formula  space group  system  method  remark  result
IrAl  #166  using the AlCu cell parameters  PBE+rVV10L  -  density of states within about 0.2 eV of the Fermi level 0.482 states/eV per atom; mean Fermi velocity 7.379 10⁵ m/s
Co6B2Pb5  #189  -  PBE  -  largest spin moment on one atom 0.000 μB
HfSi4C5  #156  -  PBEsol  doubtful: it includes the strain energy of another functional's geometry  energy of formation -0.13 eV/atom
LaMn4Al8  I4/mmm  -2.25% biaxial strain in the (001) plane  LDA  -  density of states within about 0.4 eV of the Fermi level 0.650 states/eV per atom; spin polarisation near the Fermi level -25.13 %; largest spin moment on one atom 2.356 μB